Calculations on tetragonal CsMnF4 in P4/n with r²SCAN+U yield a stiffness coefficient c16 of 2.5 GPa.
With r2SCAN meta-GGA, we obtain for LaY5Al4 in P4/mmm (remark: metallic, and in good metals electrons carry most of the heat) a K/μ of 1.53, a longitudinal speed of sound of 4.63 km s⁻¹, a transverse wave speed cT of 2.74 km s⁻¹, a mean acoustic wave velocity of 3.03 km s⁻¹, a Debye temperature (ΘD) of 305 K and a lower limit of lattice thermal conductivity of 0.64 W/(m·K).
With r²SCAN with spin–orbit coupling, we obtain for monoclinic PS in P21/c a valence-band spin splitting Δv of 0.00 meV, a spin-splitting parameter α of the valence band of 0.00 eV Å, a conduction-electron spin splitting of 0.00 meV and a spin-splitting strength α in the conduction band of 0.00 eV Å.
With r²SCAN+rVV10, we obtain for triclinic Cs2LiNbS4 in P-1 a stiffness coefficient c11 of 50.8 GPa, a stiffness coefficient c12 of 6.8 GPa, a stiffness coefficient c13 of 12.2 GPa, a stiffness coefficient c22 of 36.7 GPa, a stiffness coefficient c23 of 7.6 GPa and a stiffness coefficient c33 of 43.7 GPa.
With r²SCAN+rVV10, we obtain for monoclinic Rb2NpO2Cl4 in C2/m an energy above the convex hull of 0.0 meV/atom, a cohesion energy of 4.40 eV atom⁻¹, a density of 4.21 g cm⁻³ and a formation energy per atom including spin-orbit coupling of -2.462 eV atom⁻¹.
With r2SCAN meta-GGA, we obtain for tetragonal Sr5Zn2Sn in I4/mcm a D(EF) with spin-orbit interaction of 0.73 per eV per atom.
With r2SCAN meta-GGA, we obtain for monoclinic Ta2Ni3Pt2 in C2/m a worst-axis ρ0λ of 30.1 ×10⁻¹⁶ Ω m².
With r2SCAN meta-GGA, we obtain for tetragonal HfCu4Zn8 in I4/mmm a worst-axis ρ0λ of 15.0 ×10⁻¹⁶ Ω m².
Calculations on HfCrB4 in Cmmm with r2SCAN meta-GGA yield a modulus of elasticity in shear of 224 GPa, a tensile modulus of 521 GPa, a Poisson coefficient of 0.16, a density of 8.53 g cm⁻³, a bulk modulus under hydrostatic loading of 256 GPa and a universal anisotropy of 0.07.
With r²SCAN shifted to the HSE06 gap, we obtain for TlCr3V2S8 in Cm a long-wavelength refractive index of 3.05, an electronic dielectric constant of 9.32, an index of refraction n for 589 nm light of 3.66, a long-wavelength Δn of 0.148, a birefringence at 589 nm of 0.706 and a threshold energy for direct absorption of 1 per micrometer of 1.79 eV.
With r2SCAN meta-GGA, we obtain for tetragonal BaSr2LaIr in P4/mmm a La–Ir nearest-neighbor distance of 2.77 Å, a Sr–Ir nearest-neighbor distance of 3.09 Å and a Ba–Sr nearest-neighbor distance of 4.15 Å.
With r2SCAN meta-GGA, we obtain for tetragonal CaNiCuGa2 in I-4m2 a partial DOS of Ca 3d states at EF per eV and Ca atom of 0.42, a partial DOS of Ni 3d states at EF per eV and Ni atom of 0.64, a partial DOS of Cu 3d states at EF per eV and Cu atom of 0.11, a partial DOS of Ga 4s states at EF per eV and Ga atom of 0.058 and a partial DOS of Ga 4p states at EF per eV and Ga atom of 0.52.
Calculations on hexagonal La3HfBi5 in P63/mcm with r²SCAN+rVV10 yield a R(450 nm) of 50 %, a R(550 nm) of 51 %, a R(633 nm) of 50 % and a R(650 nm) of 50 %.
With HSE06 hybrid DFT, we obtain for NaCaMgCrSi4O12 in C2 a theoretical energy band gap of 5.1 eV.
With r2SCAN meta-GGA, we obtain for B2 TmIn a ⟨V_Bader⟩(Tm) of 18.7 Å3 and a ⟨V_Bader⟩(In) of 31.7 Å3.
Calculations on rhombohedral MgNi2In4 in R-3m with r2SCAN meta-GGA yield an absorptive part of the interband relative permittivity at 0.5 eV of 107, an absorptive part of the interband relative permittivity at 0.75 eV of 44, an absorptive part of the interband relative permittivity at 1 eV of 31, an absorptive part of the interband relative permittivity at 1.25 eV of 24, an absorptive part of the interband relative permittivity at 1.5 eV of 15 and an absorptive part of the interband relative permittivity at 2 eV of 13.